Simulation summary

We ran r²SCAN+U on NaSr₇Cu₄(AsO₄)₇(SO₄) in #6 and found that its calculated electronic band gap is 2.19 eV.
We ran DFT-HSE06 on K₂Os₂O₉ in #4 and found that its calculated electronic band gap is 2.71 eV.
We ran DFT-r2SCAN on SrY₂Al₈C₈ in #10 and found that its calculated electronic band gap is 0.47 eV.
We ran DFT-r2SCAN on Y₃IrC in #63 and found that its calculated electronic band gap is 0.00 eV.
We ran DFT-HSE06 on TaOBr₃ (tantalum oxytribromide) in #136 and found that its calculated electronic band gap is 3.32 eV.
We ran DFT-r2SCAN on LiGaVO₄ in #74 and found that its calculated electronic band gap is 0.62 eV.
We ran DFT-HSE06 on Zn₃WO₆ in #148 and found that its calculated electronic band gap is 3.91 eV.
When BiAsO₄ (bismuth arsenate) in #88 is calculated with DD-RSH-CAM with spin-orbit coupling, the calculated electronic band gap is 4.71 eV.
When Co3Zn2Ga3 in C2/m is calculated with DFT-HSE06, the calculated electronic band gap is 0.00 eV.
We ran DFT-r2SCAN on Ta₄MoCN₄ in #5 and found that its calculated electronic band gap is 0.00 eV.
We ran DFT-HSE06 on Li₂PbTeO₆ in #34 and found that its calculated electronic band gap is 2.69 eV.
As measured, PbO (phase not stated) has a band gap of 2.8 eV. When PbO (lead(II) oxide) in #62 is calculated with DFT-HSE06, the calculated electronic band gap is 2.55 eV.
When Na₆O(SO₄)₂ in #225 is calculated with DFT-HSE06, the calculated electronic band gap is 4.77 eV.
When TiO (titanium monoxide) in #221 is calculated with DFT-r2SCAN, the calculated electronic band gap is 0.00 eV.
When CsSm2CuSe4 in Cmcm is calculated with DFT-HSE06 (remark: 4f levels left out), the calculated electronic band gap is 1.63 eV.
When H₄TeO₅ in #15 is calculated with DFT-HSE06, the calculated electronic band gap is 4.44 eV.